DFT results

Crystal & System & Theory & Remark & Density of states within about 0.2 eV of the Fermi level [states/eV per atom] \\
\hline
rock-salt SnC & (001) slab, 11.9 Å film & DFT-PBE & doubtful & 0.381 \\